tetragonal HfZr3C4 (No. 123), -1% biaxial strain in the (001) plane / DFT-PBEsol / lattice strain perpendicular to the (001) planes 0.426 %
La2PdCuSb4 (P-4m2), -3% biaxial strain in the (001) plane / DFT-PBEsol / lattice strain perpendicular to the (001) planes 3.891 %
tetragonal Ag2Cd (No. 139), -1.5% biaxial strain in the (001) plane / DFT-PBEsol / lattice strain perpendicular to the (001) planes 2.147 %
tetragonal LaYAl2O6 (No. 121), -1.2% biaxial strain in the (001) plane / DFT-PBEsol / lattice strain perpendicular to the (001) planes 0.910 %
Fe (I4/mmm), +2.4% biaxial strain in the (001) plane / DFT-PBE / lattice strain perpendicular to the (001) planes -1.779 %
tetragonal Li2SrTa2O7 (No. 139), +1.2% biaxial strain in the (001) plane / DFT-PBE / lattice strain perpendicular to the (001) planes -1.411 %
tetragonal CaGaN (No. 129), +0.8% biaxial strain in the (001) plane / DFT-PBEsol / lattice strain perpendicular to the (001) planes -0.291 %
rutile TiO2 (No. 136), +0.5% biaxial strain in the (001) plane / DFT-PBEsol / lattice strain perpendicular to the (001) planes -0.316 %
tetragonal NbZrO4 (No. 115), -1.2% biaxial strain in the (001) plane / DFT-PBEsol / lattice strain perpendicular to the (001) planes 0.651 %
tetragonal TaNbRu6 (No. 123), +0.8% biaxial strain in the (001) plane / DFT (LDA) / lattice strain perpendicular to the (001) planes -0.923 %
tetragonal Ca4PSbO (No. 107), +0.8% biaxial strain in the (001) plane / DFT-PBEsol / lattice strain perpendicular to the (001) planes -0.472 %
tetragonal BaSrHfSnO6 (No. 131), -1.5% biaxial strain in the (001) plane / DFT-PBEsol / lattice strain perpendicular to the (001) planes 0.830 %
tetragonal GaBP2 (No. 115), -3% biaxial strain in the (001) plane / DFT-PBEsol / lattice strain perpendicular to the (001) planes 1.908 %
tetragonal SnSi4C5 (No. 119), -0.75% biaxial strain in the (001) plane / DFT-PBE / lattice strain perpendicular to the (001) planes 0.532 %
tetragonal SnGeO2 (No. 129), +4.5% biaxial strain in the (001) plane / rev-vdW-DF2 / lattice strain perpendicular to the (001) planes -2.745 %
tetragonal LuScO2Br2 (No. 99), -1.2% biaxial strain in the (001) plane / PBE+D3(BJ) / lattice strain perpendicular to the (001) planes 1.077 %